DFT results

- LiBiS2 in R-3m: PBEsol volume 27.4 Å³ per atom